1. PuH2I3 (space group P-1): r2SCAN+rVV10 shifted to the HSE06 gap refractive index at 589 nm (at 39° from c) 1.89, refractive index at 589 nm (at 48° from b) 1.91, refractive index at 589 nm (at 3° from a) 2.14
2. RbK3As2O5 (space group Cm, #8): r2SCAN shifted to the HSE06 gap refractive index at 589 nm (at 25° from a) 1.69, refractive index at 589 nm (along b) 1.75, refractive index at 589 nm (at 35° from c) 1.78
3. Fe(BC4N4)2·2H2O (space group I-42d, #122): r2SCAN+rVV10 shifted to the HSE06 gap refractive index at 589 nm (across c) 1.64, refractive index at 589 nm (along c) 1.58
4. CoMnIO6 (space group P-31c): r2SCAN+U shifted to the HSE06 gap refractive index at 589 nm (across c) 2.31, refractive index at 589 nm (along c) 2.14
5. wurtzite-stannite Cu2HgGeS4 (space group Pmn21): r2SCAN shifted to the HSE06 gap refractive index at 589 nm (along a) 2.95, refractive index at 589 nm (along b) 3.06, refractive index at 589 nm (along c) 3.08
6. lithium indium rhodium oxide (Li3In3RhO8) (space group R-3m, #166): r2SCAN shifted to the HSE06 gap refractive index at 589 nm (across c) 2.13, refractive index at 589 nm (along c) 2.32
7. potassium cerium indium sulfide (K3Ce2InS6) (space group C2/m, #12): r2SCAN+rVV10 shifted to the HSE06 gap refractive index at 589 nm (perpendicular to the ab plane) 2.03, refractive index at 589 nm (along a) 2.15, refractive index at 589 nm (along b) 2.15
8. lithium scandium iodide (Li3ScI6) (space group C2, #5): r2SCAN+rVV10 shifted to the HSE06 gap refractive index at 589 nm (nearly perpendicular to the ab plane) 2.17, refractive index at 589 nm (at 4° from a) 2.19, refractive index at 589 nm (along b) 2.19
9. C7H12O4 (space group C2): r2SCAN+rVV10 shifted to the HSE06 gap refractive index at 589 nm (at 34° from a) 1.55, refractive index at 589 nm (at 18° from c) 1.57, refractive index at 589 nm (along b) 1.59
10. actinium titanium tantalum oxide (AcTiTaO6) (space group C2, #5): r2SCAN shifted to the HSE06 gap refractive index at 589 nm (nearly perpendicular to the bc plane) 2.04, refractive index at 589 nm (along b) 2.11, refractive index at 589 nm (at 8° from c) 2.12
11. lutetium copper oxide (LuCuO3) (space group Pnma, #62): r2SCAN shifted to the HSE06 gap refractive index at 589 nm (along a) 3.46, refractive index at 589 nm (along b) 3.60, refractive index at 589 nm (along c) 4.25
12. C34H20 (space group C2): r2SCAN+rVV10 shifted to the HSE06 gap refractive index at 589 nm (along b) 1.71, refractive index at 589 nm (at 21° from c) 2.16, refractive index at 589 nm (at 18° from a) 2.32
13. strontium iron osmium oxide (Sr4FeOsO8) (space group Cmmm, #65): r2SCAN+U shifted to the HSE06 gap refractive index at 589 nm (along a) 2.39, refractive index at 589 nm (along b) 2.19, refractive index at 589 nm (along c) 2.27
14. Li7N2At (space group R3m, #160): r2SCAN shifted to the HSE06 gap refractive index at 589 nm (across c) 2.35, refractive index at 589 nm (along c) 2.39
15. RbTlAgBr6 (space group C2): r2SCAN+rVV10 shifted to the HSE06 gap refractive index at 589 nm (at 37° from a) 1.92, refractive index at 589 nm (along b) 2.74, refractive index at 589 nm (at 44° from c) 2.95
16. K2Au(HF2)F4 (space group P-1): r2SCAN shifted to the HSE06 gap refractive index at 589 nm (at 42° from b) 1.40, refractive index at 589 nm (at 47° from c) 1.52, refractive index at 589 nm (at 54° from a) 1.53
17. ZnCr2PaO8 (space group F222): r2SCAN+U shifted to the HSE06 gap refractive index at 589 nm (along a) 3.49, refractive index at 589 nm (along b) 2.44, refractive index at 589 nm (along c) 2.43
18. Rb2CdSiTe4 (space group I-42m, #121): r2SCAN+rVV10 shifted to the HSE06 gap refractive index at 589 nm (across c) 2.61, refractive index at 589 nm (along c) 2.92
19. rubidium cerium tin chloride (RbCeSn2Cl8) (space group C2/m, #12): r2SCAN+U shifted to the HSE06 gap refractive index at 589 nm (along a) 1.69, refractive index at 589 nm (perpendicular to the ab plane) 1.73, refractive index at 589 nm (along b) 1.75
20. francium yttrium telluride (FrYTe2) (space group R-3m, #166): r2SCAN shifted to the HSE06 gap + spin-orbit coupling refractive index at 589 nm (across c) 2.89, refractive index at 589 nm (along c) 2.77
21. C10H11CdNO8 (space group P-1, #2): r2SCAN+rVV10 shifted to the HSE06 gap refractive index at 589 nm (at 23° from a) 1.59, refractive index at 589 nm (at 42° from c) 1.87, refractive index at 589 nm (at 47° from b) 1.89
22. C26H20Mn2N4O12P2 (space group P-1, #2): r2SCAN+rVV10 shifted to the HSE06 gap refractive index at 589 nm (at 32° from a) 1.54, refractive index at 589 nm (at 55° from c) 1.84, refractive index at 589 nm (at 46° from c) 2.00
23. Na3Tm2BiTe6 (space group C2/m): r2SCAN+rVV10 shifted to the HSE06 gap refractive index at 589 nm (perpendicular to the ab plane) 3.02, refractive index at 589 nm (along b) 3.36, refractive index at 589 nm (along a) 3.37
24. C7H6BNO3 (space group P2_1/c, #14): r2SCAN+rVV10 shifted to the HSE06 gap refractive index at 589 nm (at 39° from a) 1.63, refractive index at 589 nm (along b) 1.90, refractive index at 589 nm (at 20° from c) 1.97